Calculated properties

Sc-substituted wurtzite GaN (8.33% cation-site substitution) ((0001) layer under equibiaxial strain of +3%, one Ga$_{44}$Sc$_4$N$_{48}$ special quasi-random cell, domain-wall-free polarity inversion through the h-BN-like layered structure) was studied in HSE06 on r²SCAN+rVV10 geometries (remark: not checked against measurements), where its switching barrier equals 378.2 meV per formula unit.
wurtzite ZnO with Sr on 8.33% of the cation sites (stress-free, one quasi-random Zn44Sr4O48 cell, lowest unconstrained path found for polarization reversal in 48 formula units) was studied in DFT (LDA) (remark: not checked against measurements), where its switching barrier equals 54.2 meV per formula unit.
Within DFT-r2SCAN, hexagonal wurtzite Al$_{0.67}$Sc$_{0.33}$N having Be on 12.5% of its cation sites and compensating vacancies on 4.17% of its N sites (cell relaxed to zero stress, single Al$_{26}$Sc$_{16}$Be$_6$N$_{46}$ SQS, all units switched together via the layered hexagonal phase) (remark: not checked against measurements) is found to have a switching barrier of 124.8 meV per formula unit, an energy of the reversed state relative to the start, with the dopants left in place of 36.4 meV per formula unit and a spontaneous polarization (half the charge switched along c) of 96.1 μC/cm².
Within DFT-PBEsol, polar orthorhombic (Pca21) ZrO2 with Y on 6.25% of the cation sites and compensating vacancies on 1.56% of the O sites ((001) film at 0% biaxial strain, one quasi-random Zr30Y2O63 cell, uniform polarization reversal with oxygen crossing the cation planes, through Pbcm) (remark: not checked against measurements) is found to have a switching barrier of 139.1 meV per formula unit, an energy of the reversed state relative to the start, with the dopants left in place of 2.3 meV per formula unit and a spontaneous polarization (half the charge switched along c) of 66.5 μC/cm².